{"compound": "a-TiO₂ with an OH site density of 4.1 sites/nm²", "system": "reaction O-H* + SiMe2(NMe2)2 → O-SiMe2(NMe2)* + HNMe2 (SiMe2(NMe2)2 = bis(dimethylamino)dimethylsilane), 1.46 nm² cell, gas at 10 Pa", "method": "transition-state theory on rev-vdW-DF2//r²SCAN+rVV10", "remark": "this method missed its lab check on sticking probabilities; one patch of a glass that a learned potential made; the saddle may be that of another motion", "base-10 logarithm of the per-site net rate in s⁻¹ at 150 °C, assuming no competing reactions": 2.1, "base-10 logarithm of the per-site net rate in s⁻¹ at 250 °C, assuming no competing reactions": 0.7, "base-10 logarithm of the per-site net rate in s⁻¹ at 350 °C, assuming no competing reactions": -0.2, "base-10 logarithm of the per-site net rate in s⁻¹ at 450 °C, assuming no competing reactions": -0.9}
{"compound": "aminated m-HfO₂(001) (3.8 μ-NH₂ and 3.8 μ-OH per nm²)", "system": "reaction NH2* + aniline → NHPh* + NH3, 1.06 nm² cell, gas at 10 Pa", "method": "transition-state theory on optB88-vdW//r²SCAN+rVV10", "remark": "r2SCAN+rVV10 missed its lab check on sticking probabilities; the slab has a lower form", "base-10 logarithm of the per-site net rate in s⁻¹ at 150 °C, assuming no competing reactions": 0.8, "base-10 logarithm of the per-site net rate in s⁻¹ at 250 °C, assuming no competing reactions": 0.5, "base-10 logarithm of the per-site net rate in s⁻¹ at 350 °C, assuming no competing reactions": 0.3, "base-10 logarithm of the per-site net rate in s⁻¹ at 450 °C, assuming no competing reactions": 0.2}
{"compound": "NH₂/NH-terminated amorphous Si₃N₄ (4.3 NH₂/nm², 4.3 NH/nm²)", "system": "reaction RuCpEt(CO)2 → RuC9H10O2* (in which the surface's Si-N bond parts; RuCpEt(CO)2 = dicarbonyl(cyclopentadienyl)(ethyl)ruthenium) at a full inhibitor layer of acetic acid (bound by AcOH + NH2* → C2H3O2* + NH3; 4.3 per nm²), 1.16 nm² cell, gas at 10 Pa", "method": "transition-state theory on rev-vdW-DF2//r²SCAN+rVV10", "remark": "not checked against measurements; its edge-sharing tetrahedra may be unusually reactive; one patch of a glass that a learned potential made; the product can fall back, so it assumes a further step that takes 1 s; the slab has a lower form; with estimated vibrations", "base-10 logarithm of the per-site net rate in s⁻¹ at 150 °C, assuming no competing reactions": -16.4, "base-10 logarithm of the per-site net rate in s⁻¹ at 250 °C, assuming no competing reactions": -14.2, "base-10 logarithm of the per-site net rate in s⁻¹ at 350 °C, assuming no competing reactions": -14.0}
{"compound": "OH-terminated a-WO₃ (4.1 OH/nm²) as a model for tungsten native oxide", "system": "reaction O-H* + HfCl4 → O-HfCl3* + HCl at a full inhibitor layer of bis(dimethylamino)dimethylsilane (bound by SiMe2(NMe2)2 + 2 H* → SiC4H13N* + C2H7N; 2.0 per nm²), less one molecule per cell,, 1.46 nm² cell, gas at 10 Pa", "method": "transition-state theory on HSE06-D3(BJ)//r²SCAN+rVV10", "remark": "not checked against measurements; an unconfirmed saddle; one patch of a glass that a learned potential made; with estimated vibrations", "base-10 logarithm of the per-site net rate in s⁻¹ at 150 °C, assuming no competing reactions": 4.2, "base-10 logarithm of the per-site net rate in s⁻¹ at 250 °C, assuming no competing reactions": 4.1, "base-10 logarithm of the per-site net rate in s⁻¹ at 350 °C, assuming no competing reactions": 4.1}
{"compound": "W (110), bare", "system": "reaction RuCp2 → C10H9Ru* + H* (by C-H scission; RuCp2 = bis(cyclopentadienyl)ruthenium), 1.13 nm² cell, gas at 10 Pa", "method": "transition-state theory on optB88-vdW//r²SCAN+rVV10", "remark": "r2SCAN+rVV10 missed its lab check on sticking probabilities; crowded by its periodic images; the adsorbed molecule has a nearly broken bond; with estimated vibrations", "base-10 logarithm of the per-site net rate in s⁻¹ at 150 °C, assuming no competing reactions": 4.2, "base-10 logarithm of the per-site net rate in s⁻¹ at 250 °C, assuming no competing reactions": 4.2, "base-10 logarithm of the per-site net rate in s⁻¹ at 350 °C, assuming no competing reactions": 4.1, "base-10 logarithm of the per-site net rate in s⁻¹ at 450 °C, assuming no competing reactions": 4.1}
{"compound": "clean (100)-oriented TiN surface", "system": "reaction [C2H5O]* + MoCl5 → Cl* + [C2H5O]MoCl4 at a full inhibitor layer of ethanol (bound by EtOH → C2H5O* + ½ H2; 6.7 per nm²), less one molecule per cell,, 1.78 nm² cell, gas at 10 Pa", "method": "transition-state theory on rev-vdW-DF2//r²SCAN+rVV10", "remark": "not checked against measurements; no saddle was found; the adsorbed product is only the whole precursor, with a bridging ligand; the products lie above the transition state; with estimated vibrations", "base-10 logarithm of the per-site net rate in s⁻¹ at 250 °C, assuming no competing reactions": 3.9, "base-10 logarithm of the per-site net rate in s⁻¹ at 400 °C, assuming no competing reactions": 4.1, "base-10 logarithm of the per-site net rate in s⁻¹ at 550 °C, assuming no competing reactions": 4.0}
{"compound": "wurtzite CoO(0001) with 5.7 bridging OH per nm² (a model of cobalt's native oxide), carrying the product of MoCl5 → MoCl4* + Cl*", "system": "reaction MoCl4* + H2 → MoHCl3* + HCl, 1.40 nm² cell, gas at 10 Pa", "method": "transition-state theory on r²SCAN+rVV10", "remark": "not checked against measurements; a lower path may exist; a spin crossing wasn't calculated; other bonds change too; the precursor's own reaction is doubtful", "base-10 logarithm of the per-site net rate in s⁻¹ at 150 °C, assuming no competing reactions": -10.0, "base-10 logarithm of the per-site net rate in s⁻¹ at 250 °C, assuming no competing reactions": -7.1, "base-10 logarithm of the per-site net rate in s⁻¹ at 350 °C, assuming no competing reactions": -5.2, "base-10 logarithm of the per-site net rate in s⁻¹ at 450 °C, assuming no competing reactions": -3.9}
{"compound": "a-SiO₂ with an OH site density of 4.1 sites/nm²", "system": "reaction O-[C6H15Si]* + HfCl4 → O-HfCl3* + [C6H15Si]Cl at a full inhibitor layer of butyl(dimethylamino)dimethylsilane (bound by SiMe2(nBu)(NMe2) + H* → SiC6H15* + C2H7N; 2.1 per nm²), 1.45 nm² cell, gas at 10 Pa", "method": "transition-state theory on rev-vdW-DF2//r²SCAN+rVV10", "remark": "not checked against measurements; one patch of a glass that a learned potential made; the slab has a lower form; with estimated vibrations", "base-10 logarithm of the per-site net rate in s⁻¹ at 150 °C, assuming no competing reactions": -17.1, "base-10 logarithm of the per-site net rate in s⁻¹ at 250 °C, assuming no competing reactions": -13.9, "base-10 logarithm of the per-site net rate in s⁻¹ at 350 °C, assuming no competing reactions": -11.7}